Compound & Symmetry & Case & Method & Result \\
\hline
FeCoB2 & Pmc21 & -3.6% biaxial strain in the (001) plane, other dimensions held & PET-OMat-S (machine-learned potential) & E(ε) − E(0) 46.67 meV per atom; average in-plane stress (tensile positive) -29.24 GPa \\
monoclinic CdSnSi$_{2}$O$_{6}$ & C2/c, No. 15 & biaxially strained by -1.2% in the (001) plane & SevenNet-l3i5 (machine-learned potential) & E(ε) − E(0) 1.835 meV per atom; average in-plane stress (tensile positive) -1.895 GPa \\
monoclinic Mg$_{2}$GeSiN$_{4}$ & Pc, No. 7 & - & SevenNet-0 (machine-learned potential) & compression modulus 159 GPa \\
InGa2P3 & Cmc21 & - & GLLB-SC & computed lowest direct bandgap 1.964 eV \\